Task: estimate the PBEsol result for AgInS₂ (space group C2/m).
Answer: mass per unit volume 6.213 g/cc, avg. NN distance rNN 2.658 Å and mean interatomic distance between silver and its 6 nearest neighbouring atoms 2.709 Å
When AgInS2 (chalcopyrite, I-42d) is measured, the density is 5 g/cm³ (low-temperature form).